With optB88-vdW//r2SCAN+rVV10, we obtain for the reaction SiMe2(NMe2)2 → SiMe2(NMe2)* + NMe2* (SiMe2(NMe2)2 = bis(dimethylamino)dimethylsilane) on amorphous Ta2O5 with 4.7 OH per nm² (1.27 nm² cell) (remark: not checked against measurements; one patch of a glass that a learned potential made; the slab has a lower form) a reaction energy to the adsorbed products, relative to the separated reactants of -1.71 eV.
With HSE06-D3(BJ)//r2SCAN+rVV10, we obtain for the reaction O-H* + Hf(NMe2)4 → O-Hf(NMe2)3* + HNMe2 (Hf(NMe2)4 = tetrakis(dimethylamido)hafnium) at a full inhibitor layer of (dimethylamino)trimethylsilane (bound by SiMe3(NMe2) + H* → SiC3H9* + C2H7N; 2.5 per nm²) on a-HfO2 with a surface OH coverage of 6.7 per nm² (1.19 nm² cell) (remark: not checked against measurements; a surface atom is drawn up, over an unknown barrier; one patch of a glass that a learned potential made) a reaction energy to the adsorbed products, relative to the separated reactants of -0.46 eV and an overall reaction energy, separated reactants to separated products of -0.21 eV.
Calculations on the dissociation step OH(a) → H(a) + O(a) on Ni2Si(100) (δ phase, Ni termination, b < a < c) with RPBE//rev-vdW-DF2 (remark: not checked against measurements) yield a ΔE_rxn (species adsorbed separately) of 0.13 eV.
With optB88-vdW//r2SCAN+rVV10, we obtain for the reaction C4H9S* + NH3 → BuSH + NH2* at a full inhibitor layer of butanethiol (bound by BuSH → C4H9S* + ½ H2; 5.7 per nm²) on clean Ru(0001) (1.57 nm² cell) (remark: r2SCAN+rVV10 missed its lab check on layers' densities and losses) a reaction energy to the adsorbed products, relative to the separated reactants of 0.92 eV, an overall reaction energy, separated reactants to separated products of 1.83 eV and a byproduct desorption energy, E_des of 0.91 eV.
With r2SCAN+rVV10, we obtain for the reaction HfCl4 → HfCl3* + Cl* at a full inhibitor layer of bis(dimethylamino)dimethylsilane (bound by SiMe2(NMe2)2 → SiC6H17N2* + ½ H2; 1.2 per nm²), less one molecule per cell, on clean Pt(111) (1.67 nm² cell) (remark: not checked against measurements) a reaction energy to the adsorbed products, relative to the separated reactants of -2.32 eV.
Calculations on the reaction Si-H* + SiH3(NSi2H6) → Si-NSi2H6* + SiH4 on H-passivated Si(100)-2×1 with each dimer atom bonded to one H (1.18 nm² cell) with HSE06-D3(BJ)//r2SCAN+rVV10 (remark: not checked against measurements) yield a reaction energy to the adsorbed products, relative to the separated reactants of -0.57 eV, an overall reaction energy, separated reactants to separated products of -0.34 eV and a byproduct desorption energy, E_des of 0.23 eV.
Calculations on dissociation of adsorbed SiClF into SiCl* and F* on Si-terminated NbSi2(10-12) with r2SCAN+rVV10//rev-vdW-DF2 (remark: not checked against measurements) yield a ΔE_rxn (species adsorbed separately) of -0.47 eV.
Calculations on the I-transfer step from adsorbed SiI2 to the Cu(111) surface, SiI2* → SiI* + I* with optB88-vdW//rev-vdW-DF2 (remark: not checked against measurements) yield a ΔE_rxn (species adsorbed separately) of -0.43 eV.
With rev-vdW-DF2//r2SCAN+rVV10, we obtain for the reaction O-H* + Hf(NMe2)4 → O-Hf(NMe2)3* + HNMe2 (Hf(NMe2)4 = tetrakis(dimethylamido)hafnium) at a full inhibitor layer of trimethoxy(propyl)silane (bound by Si(nPr)(OMe)3 + H* → SiC5H13O2* + CH4O; 2.8 per nm²) on a-SiO2 with a surface OH coverage of 4.1 per nm² (1.45 nm² cell) (remark: not checked against measurements; one patch of a glass that a learned potential made; the slab has a lower form) an overall reaction energy, separated reactants to separated products of 0.82 eV.
Calculations on Ti(CH3)(NH)Cl3(ads) → Ti(NH)Cl3(ads) + CH3(ads) on mixed-terminated (N/Ti) TiN(100) with RPBE//rev-vdW-DF2 (remark: this method puts whole depositions too far uphill) yield a ΔE_rxn (species adsorbed separately) of -0.46 eV.
Calculations on the reaction Ni(cyclo[C(CHCH3)CHCHCHCH])(EtCp)* → Ni(EtCp)* + cyclo[C(CHCH3)CHCHCHCH]* on Ni/Si-terminated NiSi(111) with optB88-vdW//rev-vdW-DF2 (remark: this method puts whole depositions too far uphill) yield a ΔE_rxn (species adsorbed separately) of -1.11 eV.
Calculations on the etch step *IrCl3 + *Cl → IrCl4(g) (the Ir is an adatom, and takes Cl from the terrace) on Ir(111) with 1.0 Cl per nm² on its terrace (1.02 nm² cell) with RPBE//r2SCAN+rVV10 (remark: not checked against measurements) yield a reaction energy to the adsorbed products, before desorption of 0.25 eV.